DFT results

Within ωB97M-V//ωB97X-D3(BJ), gaseous MoEtCl4 (name: tetrachloro(ethyl)molybdenum) is found to have a Mo 4d character of the orbital vacated on vertical ionization of 63 %, a Cl 3p character of the orbital vacated on vertical ionization of 34 % and a root-mean-square orbital radius r_rms of the electron removed by vertical ionization of 1.7 Å.
gaseous Mo(C2H4)(CO)4 (name: tetracarbonyl(ethylene)molybdenum) was studied in ωB97M-V//ωB97X-D3(BJ), where its Mo 4d character of the orbital vacated on vertical ionization equals 64 %, its O 2p character of the orbital vacated on vertical ionization equals 18 %, its C 2p character of the orbital vacated on vertical ionization equals 14 % and its root-mean-square orbital radius r_rms of the electron removed by vertical ionization equals 1.8 Å.
Within ωB97M-V//ωB97X-D3(BJ), gaseous MoOFCl (name: chlorofluorooxomolybdenum) is found to have a Mo 4d character of the orbital vacated on vertical ionization of 70 %, a Cl 3p character of the orbital vacated on vertical ionization of 20 %, a F 2p character of the orbital vacated on vertical ionization of 7 % and a root-mean-square orbital radius r_rms of the electron removed by vertical ionization of 1.5 Å.
Within ωB97M-V//ωB97X-D3(BJ), gaseous MoHF4 (name: tetrafluorohydridomolybdenum) is found to have a Mo 4d character of the orbital vacated on vertical ionization of 68 %, a F 2p character of the orbital vacated on vertical ionization of 27 %, a residual weight of the vertically ionized orbital after projecting out the occupied free-atom shells of 5 % and a root-mean-square orbital radius r_rms of the electron removed by vertical ionization of 1.3 Å.